First-principles data

[r2SCAN meta-GGA] Pd₈Ge₂P in No. 12: Pd 4d PDOS per atom integrated over occupied states = 9.3, E_F-referenced center of mass of the occupied Pd 4d partial DOS = -3.16 eV, Ge 4s PDOS per atom integrated over occupied states = 1.4, E_F-referenced center of mass of the occupied Ge 4s partial DOS = -9.57 eV, Ge 4p PDOS per atom integrated over occupied states = 2.7, E_F-referenced center of mass of the occupied Ge 4p partial DOS = -4.35 eV
[HSE06 hybrid DFT] NaPaF₅ in No. 15: magnitude of the largest Pa magnetic moment within atomic spheres = 0.77 Bohr magnetons